With DFT (LDA), we obtain for monoclinic ordered Ga1.5Al1.5NP2 [Cm] a formation energy from the elements of -0.5 eV per atom.
With DFT (LDA), we obtain for triclinic PbSnSi3Ge5 [P1] (remark: doubtful: it includes the strain energy of another functional's geometry) a formation energy from the elements of 0.1 eV per atom.